With hybrid DFT (HSE06), we obtain for a substitutional Se atom neighboring an O interstitial (Se<sub>Si</sub>–O<sub>i</sub>) in diamond cubic silicon (No. 227) (charge +1, spin 1/2, about Cs symmetry, nucleus: Se with 4 Si at 2.43 to 2.59 Å, part of the defect, 2.59 Å from the atom with the most spin) (remark: probably depends on the cell's size; the isotropic part lacks core polarization; in a test radical the isotropic part was over 25% off the all-electron value) an isotropic ⁷⁷Se hyperfine coupling constant of 1546 MHz and a ⁷⁷Se dipolar hyperfine constant T (A∥ = A<sub>iso</sub> + 2T) of -10.3 MHz.